Calculated properties

Compound  Symmetry  Case  Method  Remark  Result
monoclinic Ge₂WO₅  Cc, No. 9  -  r2SCAN+rVV10  -  mass per unit volume 5.37 g cm⁻³; formation energy with respect to competing phases 94 meV/atom; cohesive energy (E_coh) 5.64 eV per atom
monoclinic MoMn₃AlAs₄  Cm, No. 8  -  r2SCAN+rVV10  -  volume per atom 17.8 A^3/atom
orthorhombic Pr₄Mn₈GeSi₃C₄(001) slab  Pmm2, No. 25  -  DFT (r2SCAN)  -  surface formation energy 1.57 J/m^2
monoclinic BaNi₂HfO₆  Pm, No. 6  -  r2SCAN+U  -  mass per unit volume 6.92 g cm⁻³; formation energy with respect to competing phases 253 meV/atom; DOS at the Fermi level 0.09 per eV per atom
triclinic CsMn₂SbBr₂  P1̄, No. 2  -  the learned potential PET-OMATPES, at its own relaxed structure and not DFT's  -  V0 (MLIP-relaxed structure) 33.09 A^3/atom; MLFF-predicted E_form after MLFF relaxation -1.042 eV per atom; ΔE_MLIP vs. competing phases (all phases MLIP-relaxed) 104 meV/atom
orthorhombic Mg₂NbN₃  Cmc2₁, No. 36  -  DFT (r2SCAN)  -  formation energy -1.20 eV per atom
monoclinic ScI₃  P2₁/c, No. 14  -  r2SCAN+rVV10  -  volume per atom 44.8 A^3/atom
monoclinic AlCO₂N  C2/c, No. 15  -  DFT (r2SCAN)  -  volume per atom 9.4 A^3/atom
orthorhombic Bi₂Zn₂Mn₃In₄Te₈  Pmm2, No. 25  -  r2SCAN+rVV10  -  energy gain of noncollinear order over the lowest collinear state 3.0 meV per magnetic atom; energy gain of noncollinear order at fixed geometry 3.1 meV per magnetic atom; energy gain of noncoplanar order over the lowest coplanar or collinear state 0.0 meV per magnetic atom; energy gain of the lowest magnetic state found (collinear or noncollinear) over the trial's own order 3.0 meV per magnetic atom; angle between the closest noncollinear magnetic moments 107 degrees; resultant moment per magnetic site with spin orientations relaxed 0.31 μB
rhombohedral Ta₃NiH₄  R3c, No. 161  -  DFT (r2SCAN)  -  volume per atom 9.5 A^3/atom
orthorhombic Tl₃In₂O₅(OH)₅  Pmn2₁, No. 31  -  r2SCAN+rVV10  -  net magnetic moment μ 0.00 μB/atom
trigonal ScGe₃As₅  P3m1, No. 156  -  r2SCAN+rVV10  -  volume per atom 22.6 A^3/atom
orthorhombic CuFeGaRhO₅  Cmc2₁, No. 36  -  r2SCAN+U+rVV10  -  energy lowering from the most stable collinear to a spiral spin structure 0.0 meV per magnetic atom; canting angle from collinear alignment of the spin spiral's closest spins that rotate relative to each other 0.00 degrees; spin-spiral twist rate q 0 ° per nm
tetragonal Mo₃Ge₂  P4/mbm, No. 127  -  DFT (r2SCAN)  -  formation energy 0.10 eV per atom
orthorhombic LaMnF₆  Pnma, No. 62  -  r2SCAN+U  -  volume per atom 13.3 A^3/atom
tetragonal Ti₂In₄Sn  P4/mbm, No. 127  -  DFT (r2SCAN)  -  formation energy -0.25 eV per atom
ZnAlSbSe  R3m  -  r2SCAN+rVV10  -  net magnetic moment μ 0.00 μB/atom
monoclinic ScZn₂Ga  Cm, No. 8  -  DFT (r2SCAN)  -  net magnetic moment μ 0.00 μB/atom
monoclinic GeS₂  Cc, No. 9  -  hybrid DFT (HSE06)  relaxed again to an a axis 22% longer than its try's, with a line 71% as strong at 365 cm⁻¹  position of the strongest Raman peak above 50 cm⁻¹ (HSE06) 55 cm-1
rhombohedral Cu₃SF  R32, No. 155  -  r2SCAN+rVV10  -  mass per unit volume 5.64 g cm⁻³; formation energy with respect to competing phases 114 meV/atom; cohesive energy (E_coh) 3.85 eV per atom
tetragonal SrCoO₂  I4̄2d, No. 122  -  r2SCAN+U  -  mass per unit volume 5.26 g cm⁻³; formation energy with respect to competing phases 89 meV/atom
triclinic BaInAlSi  P1, No. 1  -  DFT (r2SCAN)  -  mass per unit volume 4.62 g cm⁻³; formation energy with respect to competing phases 72 meV/atom; cohesive energy (E_coh) 3.58 eV per atom; DOS at the Fermi level 0.08 per eV per atom
orthorhombic SnRu₇O₁₆  Cmmm, No. 65  double counting: fixed, bands: pbesol, kelvin: 600  PBEsol+DMFT at 600 K with a fixed double counting, paramagnetic  -  paramagnetic DMFT band gap 0.0 eV; mass renormalisation factor within DMFT 1.69; γ per formula unit (DMFT) 78.5 mJ/(mol K²); largest long-lived local moment along one axis in paramagnetic DMFT 0.75 μB; max. local √⟨m_z²⟩ (DMFT) 1.70 μB
orthorhombic Au₄Bi₂S  Cmmm, No. 65  -  r2SCAN+rVV10  -  volume per atom 21.8 A^3/atom